Calculated properties

DFT-HSE06 predicts that In3AlN4 (space group Cm) has a theoretical band gap of 1.00 eV.

DFT-PBEsol gives KHg2InSe4 (space group I222) an electron effective mass of 0.26 electron masses.

DFT-PBEsol predicts that CaCoRuGe2 (space group I-4m2) has a density of states within about 0.2 eV of the Fermi level of 0.586 states/eV per atom, a shear modulus (Hill average) of 56.87 GPa, a Young's modulus (Hill average) of 146.0 GPa, an elastic constant C11 of 184.1 GPa, an elastic constant C12 of 79.98 GPa and an elastic constant C13 of 80.13 GPa.

DFT-PBEsol predicts that Y2ScCu3 (space group P4/mmm) has a resistivity times mean free path, ρλ (in the basal plane) of 10.45 10⁻¹⁶ Ω m², a resistivity times mean free path, ρλ (along c) of 13.73 10⁻¹⁶ Ω m², a Poisson's ratio (Hill average) of 0.296, a longitudinal speed of sound in a polycrystal of 4.736 km/s, a transverse speed of sound in a polycrystal of 2.547 km/s and an elastic Debye temperature of 318.2 K.

DFT-r2SCAN predicts that tetragonal intermetallic HfNbSn (space group I4/mmm, tetragonal) has a lowest optical phonon at the zone centre (negative if imaginary) of 68.13 cm⁻¹.

DFT-r2SCAN gives Au2Ni2SnSb (space group I4mm) (remark: without LO-TO splitting) a highest zone-center phonon of 195 cm⁻¹.

HSE06+D3(BJ) predicts that monoclinic Th3Te3H3IBr2 (space group Cm, monoclinic) has a theoretical band gap of 2.51 eV.

PET-OMAD-S (machine-learned potential) gives Cd4SSe2Te (space group Amm2) a lowest optical phonon at the zone centre (negative if imaginary) of 24.31 cm⁻¹, a mean lattice thermal conductivity at 300 K of 3.639 W/(m K) and a mean lattice thermal conductivity at 300 K with a single isotope of each element of 3.689 W/(m K).

DFT-PBEsol predicts that RbLi2CuS2 (space group I4/mmm) has a volume of 21.3 Å³ per atom.

DFT-PBEsol gives FeCuN (space group P4/nmm) a density of states within about 0.2 eV of the Fermi level of 0.776 states/eV per atom, a spin polarisation near the Fermi level of -47.60 % and a largest spin moment on one atom of 1.767 μB.

DFT-r2SCAN gives trigonal intermetallic SrMgCu2Zn2 (space group P-3m1, trigonal) a density of 5.289 g/cm³, a mean distance to the nearest neighbour of 2.692 Å, a lattice constant a of 4.322 Å, a lattice constant c of 7.176 Å and a mean distance from the Cu site to its 7 nearest neighbours of 2.631 Å.

HISS+SOC gives monoclinic magnesium cadmium telluride (MgCd2Te3) (space group Cc, monoclinic) a volume of 34.3 Å³ per atom.